Computed values

According to revTPSS, NiScY₂ (Pnma, No. 62) has a volume of 23.7 Å3/atom.